First-principles data

Crystal & Symmetry & Method & Formation enthalpy [eV atom⁻¹] \\
\hline
In3AsSb2 & P3m1 & PET-MAD-S 1.6 (machine-learned potential) & -0.26 \\